t-phase HfO2 (P42/nmc) with 3.12% Be (cation-site basis) and 1.56% compensating O vacancies (O-site basis), 0% biaxial strain relative to the polar phase's (111) plane, lowest-energy orientation for this phase, one Hf31BeO63 SQS cell
functional: r²SCAN+rVV10
remark: this method missed its lab check; the tetragonal cell is distorted, and is tetragonal only on average
energy relative to the polar o-phase (Pca2_1) film: 32.7 meV per formula unit

aqueous Si(OSiH3)3-OH + NH3 reaction (Si–O cleavage, SiO2 cluster model), microsolvated by 3 extra waters, 1 mol/L etchant, associative route
functional: ωB97M-V/SMD//B3LYP-D4
remark: this method missed its lab check
ΔE_elec of TS1 (Si-N formation) vs. separated reactants: -14.5 kJ mol⁻¹
electronic energy of TS2 (2 H transfers) relative to the separated reactants: 53.1 kJ mol⁻¹
electronic energy of the addition intermediate Int2 relative to the separated-reactant asymptote: 45.2 kJ mol⁻¹
electronic energy of TS3 (H transfer) relative to the separated reactants: 55.5 kJ mol⁻¹

reaction H2* + Cl* → HCl* + H* on Ni/Si-terminated NiSi(010) (axes b < a < c)
functional: optB88-vdW//rev-vdW-DF2
remark: not checked against measurements
reaction energy E_rxn, non-interacting separate adsorbates: 0.73 eV

wet chemical oxidation of the Si-Si bond in silicon (cluster model Si(SiH3)(OH)2-SiH3) by aqueous HO2⁻, 2 extra explicit H2O, [etchant] = 1 M, multistep oxidation pathway
functional: PBE0-D3(BJ)/SMD//B3LYP-D4
remark: this method missed its lab check
maximum Gibbs energy rise from the reactants or any minimum to a later transition state at 25 °C: 29.2 kJ mol⁻¹
base-10 logarithm of the per-bond Eyring rate in s⁻¹ at 25 °C and an etchant concentration of 1 mol L⁻¹: 7.7

a-InGaZnO (In:Ga:Zn = 2:1:2), Ga atom (with a share of the trapped electrons; neighbours O at 1.92, 1.94 and 2.01 Å; nearest metal Zn at 2.49 Å; 1.58 Å from the defect) at an O vacancy (charge 0; the missing O was bonded to 2 In, 1 Ga and 1 Zn; nearest metals Zn at 1.5 Å, Ga at 1.6 Å, In at 2.7 Å, In at 2.7 Å and Zn at 3.2 Å)
functional: HSE06 on r²SCAN geometries
remark: such values missed their lab check; a learned potential made the glass
⁷¹Ga quadrupole coupling constant (C_Q): -15.7 MHz
asymmetry parameter of the nuclear quadrupole interaction: 0.58

reaction Ti(N(CH3)2)3(Cp)* → Ti(CH3NCH2)(N(CH3)2)2(Cp)* + H* on Si-terminated C54-TiSi2(111) precovered with 3.3 N(CH3)2 per nm², A = 1.82 nm²
functional: harmonic transition-state theory on rev-vdW-DF2
remark: this method missed its lab check on clean surfaces' barriers; the surface itself rearranges; may be too fast, as any rise to the separated fragments isn't counted
log10(k1/s⁻¹), forward step, T = 200 °C: -1.7
log10(k1/s⁻¹), forward step, T = 300 °C: 0.8
log10(k1/s⁻¹), forward step, T = 400 °C: 2.5
log10 of the unblocked reaction probability per gas-surface encounter at 300 °C (no blocking by the layer): -12.0

fluorinated monoclinic HfO2(-111) surface (18.3 F/nm²), C atom (bonded to 3 H and Al; one of 2 alike) of intact adsorbed AlMe2(OiPr), adsorbate coverage of 0.76 per nm²
functional: PBEsol ΔSCF on r²SCAN+rVV10 geometries
remark: its lab check passed, but had no case like this; the surface is metastable, as it has a lower form; a bond of the surface opens
C 1s core ionization energy (relative to the vacuum level of the surface with no adsorbate, calibrated using one experimental peak): 289.50 eV

BN (F-43m), C on B's site next to a vacancy of N, charge +1, spin 1/2, about C3v symmetry, nucleus: B with 4 N at 1.55 to 1.59 Å, 2.54 Å from the atom with the most spin, mean of 6 alike
functional: r²SCAN on HSE06 geometries
remark: in a test radical the isotropic part was over 25% off the all-electron value
¹¹B Fermi contact term A_iso: 1.70 MHz
axial part b of the boron-11 hyperfine tensor (where A∥ = a + 2b): 1.08 MHz

monolayer-H-terminated 4H-SiC(000-1), one H per surface C atom, after adsorbing 1.0 HCl per nm², cell area 0.98 nm²
functional: r²SCAN+rVV10
remark: a rebuilt layer, which a real surface needn't reach; on the hexagonally stacked one of this polytype's two terraces
mean net atomic charge (Bader) before modification, surface Si that gains 1 added Cl neighbours: 2.91 e
final-state mean Bader charge of surface silicon bonded to 1 added Cl: 2.89 e
mean d(Si–C) of intact back bonds, pre-modification, surface Si receiving 1 added Cl: 1.873 angstrom
post-modification average Si–C back-bond distance (unbroken bonds) at surface Si sites with 1 added Cl: 1.885 angstrom

hexagonal La2O3 (P-3m1), N on O's site, charge +4, at a 4-fold site of O, C1 but nearly Cs symmetry, local vibrational mode: the 2nd highest of 3, an asymmetric O-N-O stretch
functional: RPBE at r²SCAN's lattice
remark: its lab check passed, but had no case like this
harmonic vibrational wavenumber: 846 cm-1

pristine ruthenium (0001) substrate, O atom (in C5O5W; bonded to C, and to Ru of the surface; one of 2 alike) of the adsorbed product of the step W(CO)6 → W(CO)5* + CO*, adsorbate coverage of 0.99 per nm²
functional: r²SCAN on r²SCAN+rVV10 geometries
remark: the product may have lower forms
net Bader charge of the oxygen atom in the ground state: -1.13 e
Bader charge of O with the core hole (hole charge included): -0.76 e
screening electrons gained by the adsorbate with the core hole (Bader count, which overstates charge transfer): 0.88
spread of the O 1s initial-state shifts across like atoms (highest minus lowest): 0.24 eV

hafnon (HfSiO4), complex of a Ti atom occupying a Hf lattice site and a P atom occupying a Si lattice site, charge -3, spin 1, about C1 symmetry, nucleus: Ti with 7 O at 2.10 to 2.44 Å, part of the defect and with the most spin
functional: r²SCAN on HSE06 geometries
remark: transition-metal guests' couplings missed their lab check; the orbital term is left out, and may be large; in a test radical the isotropic part was over 25% off the all-electron value
⁴⁷Ti anisotropic hyperfine coupling b (A∥ = a + 2b): -4.33 MHz